Calculated properties

HSE06-D3(BJ)//r2SCAN+rVV10 run on amorphous Si₃N₄ surface with 4.3 NH₂ nm⁻² and 4.3 NH nm⁻², reaction benzaldehyde → C7H6O* (in which the surface's Si-N bond parts), in-plane cell area 1.16 nm² (remark: r2SCAN+rVV10 missed its lab check on barriers; its edge-sharing tetrahedra may be unusually reactive; one patch of a glass that a learned potential made; the slab has a lower form) finished: barrier height measured from the adsorbed state = 1.21 eV, transition-state energy relative to the separated reactants = 0.32 eV
DFT-r2SCAN run on m-hafnia, vacancy-assisted diffusion of substitutional fluorine on oxygen sites, path: the lowest for long-range travel within one plane, charge +3 (remark: the pair may not be bound; a rival form or path lies close; not checked against measurements) finished: ΔVm (> 0 if the migration barrier rises under compression) = -2.7 Å^3, strain derivative of the migration barrier for biaxial strain in the (001) plane (tensile positive) = 13 meV/%, change in migration barrier per unit tensile strain, uniaxial stress along [100] = 8 meV/%
DFT-r2SCAN run on beta-gallium(III) oxide [C2/m], nitrogen interstitial, charge -1, at a 3-fold site of O, Cs symmetry, atom: the defect's N, with 1 O and 3 Ga as neighbours finished: Einstein wavenumber ν̃_E in the stiffest direction with the remaining atoms held fixed = 752 cm^-1, Einstein wavenumber along the intermediate principal axis (all other atoms fixed) = 701 cm^-1, single-atom vibrational frequency in the softest direction with all other atoms frozen = 568 cm^-1
harmonic transition-state theory on RPBE//rev-vdW-DF2 run on Ta(NH₃)Br* dissociation into TaBr* + NH₃* on the nitrogen-terminated (101̄1) surface of ε-TaN (remark: the barrier may be too low, as DFT didn't follow the whole path; the saddle is mainly another motion than the bond's breaking) finished: log10 of the forward rate constant in s⁻¹ at 200 °C = 8.2, log10 of the forward rate constant in s⁻¹ at 300 °C = 9.0, log10 of the forward rate constant in s⁻¹ at 400 °C = 9.5, log₁₀(k_−1/s⁻¹), reverse step, per site with θ = 1 for each reacting adsorbate, T = 300 °C = 5.6
DFT-PBEsol run on RuAl [Pm-3m], Ta on Ru's site (remark: not checked against measurements) finished: formation energy relative to the most stable Ta site in the extreme Ru-rich limit, where a native defect has zero formation energy = 3.26 eV, formation energy relative to the most stable Ta site in the extreme Al-rich limit, where a native defect has zero formation energy = 0.99 eV, relative formation energy of Ta (most stable site = 0) at chemical potentials midway between the two limits = 2.12 eV
DFT-r2SCAN run on amorphous In-Ga oxide (In:Ga = 1:2), Ga atom (bonded to 5 O; 2.69 Å from the defect) at interstitial H (charge -1; as H on metal; nearest metals In at 1.9 Å, In at 1.9 Å, Ga at 2.7 Å, Ga at 2.8 Å and Ga at 3.3 Å) (remark: not checked against measurements; a learned potential made the glass; usually not the lowest form at this charge; without the cell's charged background, about 0.2 eV higher per unit of positive charge; with the core hole its sign may differ) finished: ΔEB(Ga 1s, initial state) with respect to the pristine-film Ga average = 0.05 eV, initial-state ΔBE(Ga 1s) vs. the same atom without the defect = 0.22 eV
HSE06 on r2SCAN geometries run on amorphous In-Zn oxide (In:Zn = 1:3), O atom (bonded to 2 In and 2 Zn; 3.97 Å from the defect) at interstitial H (charge +1; as a hydroxyl; nearest metals Zn at 2.4 Å, Zn at 2.5 Å, Zn at 2.5 Å, Zn at 2.5 Å and In at 2.6 Å) (remark: such values missed their lab check; a learned potential made the glass) finished: ¹⁷O quadrupole coupling constant (C_Q) = -1.56 MHz
r2SCAN+rVV10 run on a shorted capacitor of polar (Pca21) HfO2 (001) between SrO-ended SrVO3(001) electrodes, 8 cation planes thick, cubic perovskite SrVO3 strained to fit the film, abrupt single-domain model, polarization counted from cubic fluorite, planes counted from the interface that the polarization points away from (remark: not checked against measurements; the electrode is strained by up to 7.2%) finished: average atoms-in-molecules (AIM) charge per cation in cation layer 7 = 2.66 e, average atoms-in-molecules (AIM) charge per cation in cation layer 8 = 2.59 e
ωB97X-D3(BJ) run on gaseous FeO⁺, sextet, cation of: iron monoxide finished: zero-point vibrational energy = 0.053 eV, harmonic frequency = 848 cm^-1
r2SCAN-D4//ωB97X-D3(BJ) run on gas-phase dissociation BiMe → Bi + CH3 (remark: not checked against measurements) finished: energy required to break the bond at T = 0 K = 1.66 eV
HSE06 (partly with r2SCAN force constants) + T-matrix and Boltzmann transport run on cubic carbon (C) [Fd3̄m], arsenic substitutional, [defect] = 1×10²⁰ cm⁻³, q = +1, ignoring scattering from mobile carriers (remark: the same calculation in r2SCAN missed its lab check on dopants that give free carriers; from a small supercell, whose images affect the defect strongly) finished: mean inverse phonon lifetime at 4 THz from the defect mass difference alone = 1.5 ns⁻¹, mean inverse phonon lifetime at 6 THz from the defect mass difference alone = 14 ns⁻¹, mean inverse phonon lifetime at 8 THz from the defect mass difference alone = 130 ns⁻¹, mean inverse phonon lifetime at 12 THz from the defect mass difference alone = 240 ns⁻¹, mean inverse phonon lifetime at 16 THz from the defect mass difference alone = 76 ns⁻¹, mean inverse phonon lifetime at 24 THz from the defect mass difference alone = 75 ns⁻¹
r2SCAN + Landauer transport run on asymmetric Σ75 CSL boundary (3 4̄ 0)/(2 1̄1 10) (52.2°) with O solute atoms in BCC W, energetically lowest configuration sampled, 2.66 solute atoms per square nanometre (remark: this method missed its lab check on pure metals' clean boundaries; the solute changed the boundary's structure; a lower structure may exist) finished: excess specific resistance relative to the clean boundary = 0.1 fΩ m², AR = 1.73 fΩ m², electron reflection coefficient R (mean), (3 4̄ 0) side incidence = 58.3 %, electron reflection coefficient R (mean), (2 1̄1 10) side incidence = 58.7 %, Landauer conductance per unit area = 0.3385 ×10¹⁵ S/m²
DFT-r2SCAN run on amorphous InGaZnO4 (cooled at 3 K/ps), O atom (bonded to 1 In and 3 Ga; 2.39 Å from the defect) at an O vacancy (charge +2; the missing O was bonded to 2 In and 2 Ga; nearest metals Ga at 2.0 Å, Ga at 2.3 Å, In at 2.5 Å, In at 2.5 Å and Ga at 3.0 Å) (remark: not checked against measurements; a learned potential made the glass; without the cell's charged background, about 0.2 eV higher per unit of positive charge; with the core hole its sign may differ) finished: ΔEB(O 1s, initial state) with respect to the pristine-film O average = 0.46 eV, initial-state ΔBE(O 1s) vs. the same atom without the defect = 0.14 eV
scalar-relativistic LDA run on two-atom system of uncharged As and Y in free space, lowest-energy electronic solution found, head-on encounter, energy as ECM (remark: not checked against measurements) finished: distance of closest approach at 1 eV = 1.848 angstrom, distance of closest approach at 3 eV = 1.777 angstrom, distance of closest approach at 10 eV = 1.612 angstrom, distance of closest approach at 30 eV = 1.387 angstrom, distance of closest approach at 100 eV = 1.106 angstrom, distance of closest approach at 300 eV = 0.848 angstrom
ωB97M-V//ωB97X-D3(BJ) run on O loss from SO₂(OH)⁺ to give SO(OH)⁺ in the gas phase (remark: not checked against measurements) finished: ΔE of dissociation at 0 K = 2.92 eV
DFT-r2SCAN run on amorphous phase of In-Ga-Zn-O with 1:1:2 cation stoichiometry, Ga atom (neighbours O at 1.78, 1.83, 1.86 and 1.90 Å; nearest metal Ga at 2.78 Å; 2.56 Å from the defect) at interstitial H (charge 0; as H on metal; nearest metals Zn at 1.7 Å, Zn at 2.0 Å, Ga at 2.6 Å, Ga at 3.3 Å and In at 3.3 Å) (remark: a learned potential made the glass; the structure isn't a minimum in HSE06; this form is never the stable one in HSE06) finished: site-projected s spin magnetisation (PAW sphere) = -0.002 electrons, p-electron spin moment of the atom within its PAW sphere = -0.004 electrons, d-orbital spin population in the atom's PAW sphere = 0.000 electrons
PBE0-D3(BJ)/SMD//B3LYP-D4 run on scission by HF(aq) with H₃PO₄(aq) of the Si–N bond in the Si(NH₂)₂(OH)-NHSiH₃ cluster model of SiN_x, associative reaction path, 1 M etchant as a preformed complex, 3 added explicit waters (remark: this method missed its lab check; in ωB97M-V/SMD it lies below a neighboring minimum, so is no barrier from that side) finished: G_rel of the 3rd TS (2 H transfers, T = 25 °C, separated reactants as reference) = -73.7 kJ mol⁻¹
DFT-r2SCAN run on amorphous phase of In-Ga-Zn-O with 4:2:3 cation stoichiometry, O atom (bonded to 3 Ga at 1.86 to 1.94 Å), pristine, quenched model 3 (remark: such values missed their lab check; a learned potential made the glass) finished: ¹⁷O quadrupole coupling constant (C_Q) = 4.38 MHz, electric-field-gradient (EFG) asymmetry η = 0.28
ωB97X-D3(BJ) run on gaseous Y(SH)⁺, doublet, cation of: (sulfanyl)yttrium finished: zero-point vibrational energy = 0.216 eV
DFT-r2SCAN run on wurtzite beryllia, hafnium replacing beryllium, charge state +2 (remark: rough, as an atom is too loosely held to be harmonic) finished: on-site force constant of Hf along the softest direction = 33.2 eV/Å², on-site IFC of Hf (intermediate axis) = 44.3 eV/Å², maximum principal value of the onsite force-constant tensor Φii of the hafnium atom = 44.3 eV/Å²
r2SCAN+rVV10//rev-vdW-DF2 run on cyclo[C(CHCH₃)CHCHCHCH]* on Rh(111) (remark: the same calculation in rev-vdW-DF2 missed its lab check on binding energies; the slab's lower magnetic state isn't used) finished: adsorption free energy in the harmonic approximation at 200 °C and 10 Pa = -2.70 eV, adsorption free energy in the harmonic approximation at 300 °C and 10 Pa = -2.40 eV, adsorption free energy in the harmonic approximation at 400 °C and 10 Pa = -2.09 eV
ωB97X-D3(BJ) run on gaseous AlMe(iBu)⁺, singlet, cation of: isobutyl(methyl)aluminium finished: net Hirshfeld charge on the Al atom = 0.76 e, Hirshfeld charge on the CH₃ ligand = -0.03 e, Hirshfeld charge on the isobutyl ligand = 0.27 e
r2SCAN+rVV10 run on one Co adatom at the A step of Al(111), the step with a square microfacet (remark: this method missed its lab check on metal adatoms; one such structure, met by chance) finished: adsorption energy vs. the gas-phase atom in the incorporated or restructured geometry = -5.055 eV
PBE0-D3(BJ)//ωB97X-D3(BJ) run on gas-phase dissociative electron attachment e⁻ + MoCl(OMe) → Mo(OMe)⁻ + Cl (remark: not checked against measurements) finished: 0 K thermochemical threshold energy = 3.78 eV